Calculated properties

| Crystal | Functional | Remark | Eth (thermochemical, 0 K) [eV] |
|---|---|---|---|
| gas-phase dissociative electron attachment e⁻ + TiMe4 → TiMe3 + CH3⁻ | B2GP-PLYP-D3(BJ)//ωB97X-D3(BJ) | not checked against measurements | 2.78 |